{"formula": "triclinic Sn2S3Se", "sg": "P-1, no. 2", "case": "Se(i) (q = 0) center, 24-atom cell, from the pure elements", "xc": "GGA-PBEsol", "remark": "doubtful: it includes the strain energy of another functional's geometry", "formation energy E_f [eV]": 1.6}
{"formula": "rhombohedral K5Cl3Br2", "sg": "R-3m, no. 166", "case": "Sr(K) center (site 3 of 3), 20% Sr", "xc": "WC", "remark": "doubtful", "total magnetic moment per cell [μB]": 0.222, "largest local magnetic moment (spin contribution) [μB]": 0.174}
{"formula": "rhombohedral Li3Ga2", "sg": "R-3m, no. 166", "xc": "GGA-PBEsol", "mean density of states in a window of roughly ±0.4 eV centred on EF [states/eV per atom]": 0.181}
{"formula": "rhombohedral Hg3Zn2SeTe4", "sg": "R3m, no. 160", "xc": "MACE-MPA-0 (machine-learned potential)", "minimum optical phonon frequency ω_min at the Γ point (imaginary modes negative) [1/cm]": 19.82}